{"formula": "Ge vacancy near the SiO₂/strained Si₀.₇₅Ge₀.₂₅(001) interface (in-plane lattice parameter of Si)", "case": "distance into Si₀.₇₅Ge₀.₂₅ from interface 2: 4.7 Å, first coordination shell of 1 Ge and 3 Si", "xc": "TASK", "remark": "one site in one model; a nearby site is lower; a lower state of another sort isn't counted; the defect moves or rebonds away from this site; not converged with the cell's size; the same calculation in HSE06 missed its lab check", "transition level above valence band of Si0.75Ge0.25 (0/-1) [eV]": 0.03}
{"formula": "boron arsenide", "sg": "F4̄3m", "case": "shear plane (111), shear direction [112̄], constant isotropic confining pressure 4 GPa, all other stresses relaxed, stress and strain zeroed after pressurization", "xc": "r²SCAN", "remark": "on a k-mesh that may miss the band edges", "computed band gap (at 17.5% shear strain) [eV]": 0.00, "computed band gap (at 21% shear strain) [eV]": 0.00, "computed band gap (at 24.5% shear strain) [eV]": 0.00, "computed band gap (at 28% shear strain) [eV]": 0.00, "computed band gap (at 31.5% shear strain) [eV]": 0.00, "computed band gap (at 35% shear strain) [eV]": 0.00}
{"formula": "fluorinated bixbyite In₂O₃(111), F areal density 3.4 × 10¹⁴ cm⁻²", "case": "ligand transfer F* + SiBr4 → Br* + SiFBr3, which hands Br to a top In atom (originally bonded to 3 O and 3 F), in-plane supercell area: 1.78 nm2", "xc": "r2SCAN+rVV10", "Br-In distance at the transition state (a bond that the reaction forms) [Å]": 3.89, "Si-F distance at the transition state (a bond that the reaction forms) [Å]": 1.97, "Si-Br distance at the transition state (a bond that the reaction breaks) [Å]": 2.31, "F-In distance at the transition state (a bond that the reaction breaks) [Å]": 2.37, "lower bound on the transition state's imaginary frequency [cm-1]": 65}
{"formula": "Al(N(CH3)3) adsorbed on Al-terminated Ni2Al3(10-11)", "xc": "r2SCAN+rVV10//rev-vdW-DF2", "remark": "the same calculation in rev-vdW-DF2 missed its lab check", "formation energy (against Al(s), CH4(g), NH3(g) and H2(g)) [eV]": 1.80}